Calculated properties

transition state of the gas-phase protolysis Ni(EtCp)2 + N2H4 → Ni(NH2NH)(EtCp) + EtCpH, singlet path; EtCpH: 1-ethylcyclopentadiene / ωB97X-D3(BJ) / r_H–C (forming bond): 1.25 Å / Mayer bond order of the incipient H···C bond: 0.66